Calculated properties

At the PBEsol level, LaY intermetallic (space group R-3m) (at a pressure of 4 GPa) shows a density of electronic states g(E) within roughly 0.2 eV on either side of the Fermi level of 1.056 states/eV per atom and an enthalpy difference with respect to the P-6m2 structure of -56.14 meV per atom.
At the optB88-vdW level, the molybdenum zirconium telluride MoZrTe4 (space group P-6m2) shows a density of electronic states g(E) within roughly 0.2 eV on either side of the Fermi level of 0.253 states/eV per atom.
According to LDA, Cd3Al intermetallic (space group P4/mmm) has a density of electronic states g(E) within roughly 0.2 eV on either side of the Fermi level of 0.308 states/eV per atom.
According to PW91, TaO2 (space group I41/amd) (at 6 GPa) has a density of electronic states g(E) within roughly 0.2 eV on either side of the Fermi level of 0.210 states/eV per atom.
At the r2SCAN level, Fe2SbTe (space group P-6m2) (+0.8% [0001] uniaxial strain) shows a density of electronic states g(E) within roughly 0.2 eV on either side of the Fermi level of 0.915 states/eV per atom, a ⟨vF⟩ of 2.705 10⁵ m/s, a spin polarization near EF of -38.01 % and a maximum atom-resolved spin moment of 1.960 Bohr magnetons.
At the PBEsol level, Si2CGe (space group Pm) (at a pressure of 3 GPa) shows a density of electronic states g(E) within roughly 0.2 eV on either side of the Fermi level of 0.078 states/eV per atom.
At the r2SCAN level, W6RhPt intermetallic (space group P4/mmm) (ε_biax = +1% in the (001) plane) shows a density of electronic states g(E) within roughly 0.2 eV on either side of the Fermi level of 0.851 states/eV per atom, an E_strain of 2.374 meV per atom and a mean in-plane stress (negative in compression) of 2.446 GPa.
At the r2SCAN level, a sheet of TaMo3S8 (on the lattice of TaMo3Se8) shows a density of electronic states g(E) within roughly 0.2 eV on either side of the Fermi level of 0.204 states/eV per atom.
At the PBE level, the lanthanum iron phosphide LaFe2P2 (space group I4/mmm) (ε_biax = -0.8% in the (001) plane) shows a density of electronic states g(E) within roughly 0.2 eV on either side of the Fermi level of 0.759 states/eV per atom, an E_strain of 1.614 meV per atom and a mean in-plane stress (negative in compression) of -1.887 GPa.
At the PBEsol level, ordered Hf0.5Zr0.5N (space group P-6m2) shows a density of electronic states g(E) within roughly 0.2 eV on either side of the Fermi level of 0.258 states/eV per atom.
According to PBE, rock-salt zirconium carbide has a density of electronic states g(E) within roughly 0.2 eV on either side of the Fermi level of 0.154 states/eV per atom, a ⟨vF⟩ of 5.650 10⁵ m/s, a modulus of rigidity (Hill average) of 163.3 GPa, an isotropic Young's modulus in the Voigt–Reuss–Hill (VRH) scheme of 393.5 GPa, a stiffness matrix element C11 of 462.0 GPa and a stiffness matrix element C12 of 102.4 GPa. In experiments on ZrC (Fm-3m), the shear modulus is 170 GPa (cubic, 293 K, polycrystal average from single-crystal data), the Young's modulus is 380 GPa (face-centred cubic, 293 K), the C11 is 472 GPa (cubic, single crystal, 298 K) and the C12 is 98.7 GPa (single crystal, 298 K, carbon-deficient, ZrC0.89 to ZrC0.94).
At the PBE level, VWS3Se (space group P3m1) shows a density of electronic states g(E) within roughly 0.2 eV on either side of the Fermi level of 0.201 states/eV per atom, a spin polarization near EF of -37.57 % and a maximum atom-resolved spin moment of 1.051 Bohr magnetons.
At the PW91 level, Fe2PtPd (space group I4/mmm) shows a density of electronic states g(E) within roughly 0.2 eV on either side of the Fermi level of 0.669 states/eV per atom, a ⟨vF⟩ of 4.209 10⁵ m/s, a spin polarization near EF of -49.18 % and a maximum atom-resolved spin moment of 2.991 Bohr magnetons.
According to rev-vdW-DF2, SnSi3C2Ge2 (space group Pmm2) (+3% equibiaxial strain in (001), other strain components zero) has a density of electronic states g(E) within roughly 0.2 eV on either side of the Fermi level of 0.239 states/eV per atom.
According to LDA, L12 InAg3 has a density of electronic states g(E) within roughly 0.2 eV on either side of the Fermi level of 0.288 states/eV per atom and a ⟨vF⟩ of 12.71 10⁵ m/s.
At the PBEsol level, a sheet of Ta2V2Se3STe4 shows a density of electronic states g(E) within roughly 0.2 eV on either side of the Fermi level of 0.518 states/eV per atom, a spin polarization near EF of -3.45 % and a maximum atom-resolved spin moment of 1.221 Bohr magnetons.
According to rSCAN, CoCdAsCl (space group R3m) (at a pressure of 1 GPa) has a density of electronic states g(E) within roughly 0.2 eV on either side of the Fermi level of 0.412 states/eV per atom and a ⟨vF⟩ of 2.772 10⁵ m/s.
According to PBE+D3(BJ), KP2 (space group Fd-3m) (remark: doubtful) has a density of electronic states g(E) within roughly 0.2 eV on either side of the Fermi level of 0.804 states/eV per atom.
According to PBE, PdAuAgIn (space group F-43m) (+1.5% biaxial strain in the (111) plane, other dimensions held) has a density of electronic states g(E) within roughly 0.2 eV on either side of the Fermi level of 0.316 states/eV per atom and a ⟨vF⟩ of 11.78 10⁵ m/s.
According to LAK, the silver tin arsenide AgSn2As2 (space group R-3m) has a density of electronic states g(E) within roughly 0.2 eV on either side of the Fermi level of 0.299 states/eV per atom.
According to r2SCAN, BaSn5 intermetallic (space group P6/mmm) has a density of electronic states g(E) within roughly 0.2 eV on either side of the Fermi level of 0.491 states/eV per atom.
According to PBEsol, ordered Sn0.5Si0.5C (space group Pmm2) (remark: doubtful: the k-mesh, or the interpolation on it, may be too coarse) has a density of electronic states g(E) within roughly 0.2 eV on either side of the Fermi level of 0.336 states/eV per atom.
According to PBE, the tin cadmium oxide SnCd3O4 (space group P3m1) has a density of electronic states g(E) within roughly 0.2 eV on either side of the Fermi level of 0.153 states/eV per atom.
According to LDA (VWN), SnSbF (space group P-6m2) has a density of electronic states g(E) within roughly 0.2 eV on either side of the Fermi level of 0.490 states/eV per atom and a ⟨vF⟩ of 6.835 10⁵ m/s.
According to RPBE, a freestanding sheet of PbSiCSn has a density of electronic states g(E) within roughly 0.2 eV on either side of the Fermi level of 0.264 states/eV per atom.
According to revTPSS, D022 Pd3Ta (space group I4/mmm) has a density of electronic states g(E) within roughly 0.2 eV on either side of the Fermi level of 0.368 states/eV per atom and a ⟨vF⟩ of 5.208 10⁵ m/s.
According to PBE, Fe2RuNi (space group P2/m) has a density of electronic states g(E) within roughly 0.2 eV on either side of the Fermi level of 1.315 states/eV per atom, a ⟨vF⟩ of 2.497 10⁵ m/s, a spin polarization near EF of 5.86 % and a maximum atom-resolved spin moment of 2.338 Bohr magnetons.
At the vdW-DF-C09 level, TlHg3 intermetallic (space group Pm-3m) shows a density of electronic states g(E) within roughly 0.2 eV on either side of the Fermi level of 0.239 states/eV per atom.
At the PBEsol level, CoAuSn8 (space group C222) shows a density of electronic states g(E) within roughly 0.2 eV on either side of the Fermi level of 0.384 states/eV per atom.
According to PBEsol, the zirconium tantalum titanium silicide ZrTaTi2Si4 (space group Pmmm) (at a pressure of 2 GPa) has a density of electronic states g(E) within roughly 0.2 eV on either side of the Fermi level of 0.523 states/eV per atom.
At the PBE level, TiNb2CN2 (space group I4mm) (+4.5% shear strain between [001] and [100]) shows a density of electronic states g(E) within roughly 0.2 eV on either side of the Fermi level of 0.415 states/eV per atom, an E_strain of 9.117 meV per atom and a σ_shear of 6.160 GPa.
According to SCAN, FeCoPtNi intermetallic (space group Pmmm) has a density of electronic states g(E) within roughly 0.2 eV on either side of the Fermi level of 0.407 states/eV per atom, a spin polarization near EF of -25.41 % and a maximum atom-resolved spin moment of 3.166 Bohr magnetons.